First-principles data

Crystal & Symmetry & Case & Functional & Remark & Result \\
\hline
Zn$_3$S$_2$Se & Imm2 & - & vdW-DF3-opt1 & - & formation energy -0.84 eV/atom \\
ScAu5 & F-43m & - & HSE06 & - & formation energy -0.29 eV/atom \\
Al$_3$In$_3$SbAs$_5$ & Cm & - & MACE-MPA-0 (machine-learned potential) & - & shear modulus (Hill average) 18.37 GPa; Young's modulus (Hill average) 48.53 GPa; highest zone-centre vibration of the computed cell 293.8 cm⁻¹; energy of mixing from In6SbAs5 and Al6SbAs5 in the Cm structure 9.610 meV/atom; Poisson's ratio (Hill average) 0.321; Vickers hardness (empirical estimate) 2.775 GPa \\
O$_{4}$PbPt & #109 & on the lattice of SnPtO4 & SevenNet-l3i5 (machine-learned potential) & without LO-TO splitting & highest zone-center phonon 715 cm-1 \\
Sn3Si6C & Imm2 & at 4 GPa & HSE06 & - & volume 20.7 Å³/atom \\
Ta3W5 & Cmmm & - & SCAN+rVV10 & doubtful: it includes the strain energy of another functional's geometry & formation energy -0.10 eV/atom \\
Al$_3$NPAs & Imm2 & - & PBEsol & - & formation energy -0.58 eV/atom \\
W2RuPt & Cmmm & - & PET-OMAD-S (machine-learned potential) & - & formation energy -0.11 eV/atom \\
Rh5Cu & P4/mmm & at 16 GPa & r2SCAN & - & change in volume -5.330 % \\
Rb2ZnF6 & Fm-3m & on the lattice of Rb2HgF6 & PET-MAD-S 1.6 (machine-learned potential) & - & lowest optical phonon at the zone centre (negative if imaginary) 60.97 cm⁻¹ \\
TiVN & P4/nmm & - & PBEsol & - & elastic constant C33 449.0 GPa; elastic constant C44 129.9 GPa; Poisson's ratio (Hill average) 0.264; longitudinal speed of sound in a polycrystal 8.588 km/s; transverse speed of sound in a polycrystal 4.865 km/s; elastic Debye temperature 729.2 K \\
Y$_2$Sc$_3$In$_2$N$_7$ & R3m & (0001) plane strained biaxially by -3% & PBEsol & - & theoretical band gap 0.37 eV \\
MgZn$_2$S$_3$ & I-4m2 & 2 GPa & B1WC & - & theoretical band gap 3.60 eV \\
ordered Mg$_{0.4}$Hg$_{0.2}$Zn$_{0.4}$Se & I-4m2 & 1 GPa & r2SCAN & - & theoretical smallest direct gap 1.458 eV \\
Ta$_2$IrCo$_5$ & Amm2 & - & PET-OMat-S (machine-learned potential) & - & formation energy -0.32 eV/atom \\
VCu$_4$ & C2/m & - & PET-OMat-S (machine-learned potential) & not the ground state & volume 12.3 Å³/atom \\